Computed values

ZnAg2SnS4 (space group I222); MGGAC; hole effective mass (harmonic mean over directions): 0.609 m0
MgScInSiO6 (space group R3); HSE12s (remark: doubtful); hole effective mass (harmonic mean over directions): 1.725 m0
Sn3S5Te (space group P31m); LAK (remark: doubtful); hole effective mass (harmonic mean over directions): 0.995 m0
Hf3SiO8 (space group I-42m); r2SCAN meta-GGA; hole effective mass (harmonic mean over directions): 2.243 m0